Computed values

Formula & Symmetry & Case & Functional & Remark & Result \\
\hline
orthorhombic TeI3Cl & Pmn21, No. 31 & - & r2SCAN+rVV10 & - & nearest neighbours (Te–Cl) 2.42 Å; nearest neighbours (Te–I) 2.79 Å \\
cubic CaF2 & - & interstitial fluorine complexed with yttrium at the calcium position & DFT-r2SCAN & the host may rearrange around Y_Ca–F_i(-2); the host may rearrange around Y_Ca(-1) & binding energy (positive if they attract) (Y_Ca(-1) + F_i(-1) → Y_Ca–F_i(-2)) -0.20 eV \\
(111) cubic PbF2 surface & Fm-3m, No. 225 & top layer F, then Pb, from the bulk band edges & DFT-HSE06 & - & electron affinity 1.82 eV \\
hexagonal InN & - & interstitial indium & r2SCAN with HSE06 band edges & further charges may be stable & transition level above valence band (+3/+2) 0.63 eV; transition level below conduction band (+3/+2) 0.04 eV; transition level above valence band (+2/+1) 0.66 eV; transition level below conduction band (+2/+1) 0.02 eV; transition level above valence band (+1/0) 0.67 eV; transition level below conduction band (+1/0) 0.00 eV \\
B0.969Fe0.031As & F-43m, No. 216 & random mixed crystal & DFT-r2SCAN & - & volume 13.8 Å³/atom \\
(100) orthorhombic Co2SiO4 surface & Pnma, No. 62 & top layer Co, then 2 O & r2SCAN+U & - & surface energy 0.93 J/m2 \\
stibivanite-2O (VSb2O5) & - & (010) slab, top layer O, then Sb & r2SCAN+U & - & tensile surface stress averaged over directions -0.5 N/m \\
m-HfO2 & - & scandium at the hafnium position complexed with calcium at the hafnium position & DFT-r2SCAN & the host may rearrange around Ca_Hf–Sc_Hf(-1) & metastable transition level above valence band (-1/-2) 0.94 eV \\